Computed values

Cd knocked out of AlAs at +0.5% strain
functional: PBEsol Born-Oppenheimer dynamics with relativistic knock-on kinematics
minimum electron energy for atomic displacement: 244 keV

Au3Mg2O6Pa (#12)
functional: r²SCAN
electronic part of the relative permittivity at the r²SCAN level: 6.24

(102) AlBeGaTe4 surface (#82), against: TiO2
functional: r2SCAN+rVV10
ionisation potential from a semi-local functional: 5.49 eV
semilocal EA: 4.22 eV

Cl12Li2PbZn3 (#162)
functional: r²SCAN
atomic volume: 23.1 Å³/atom